{"formula": "ScAgTe2", "sg": "P-3m1", "xc": "PET-OMAD-S (machine-learned potential)", "formation energy [eV/atom]": -0.78}
{"formula": "ordered HfZrMo0.75W0.25Ir", "sg": "P-43m", "xc": "PET-MAD-S 1.6 (machine-learned potential)", "formation energy [eV/atom]": -0.54}